First-principles data

We ran HSE06 on CsKBr2 (space group R-3m) (at 2 GPa) and found that its ΔV/V$_{0}$ is -11.40 %.